Computed values

When the reaction Mo(C2H4)I3* → MoI3* + C2H4* on Mo(110) is calculated with harmonic transition-state theory on rev-vdW-DF2 (remark: this method missed its lab check on barriers; a bond is so stretched that an adsorbate may be little more than its pieces; the barrier may be far too high, as the path may not begin at the reactant's lowest pose; only an estimate, as no saddle converged), the log10 of the reverse rate constant in s⁻¹ at 300 °C, per site at unit coverages is 4.8.